First-principles data

[LDA] antipolar o-Hf₀.₅Zr₀.₅O₂ (Pbca) with Ti substituted at 12.5% of the cation sites, on a (001) polar-phase template at 0% epitaxial strain, in its own energetically favored orientation, one Hf₁₄Zr₁₄Ti₄O₆₄ quasirandom configuration (remark: not checked against measurements): min(a_pc, b_pc, c_pc) = 4.931 Å, intermediate axis length of the pseudocubic unit cell = 4.953 Å, largest of the three pseudocubic cell lengths = 5.171 Å